Calculated properties

1. CaGa (Cmcm), (100) facet, 7.9 Å thick film: PBEsol work function 3.1 eV
2. TiVSi4 (Amm2), (010) surface, 5.2 Å film: PBE work function 4.5 eV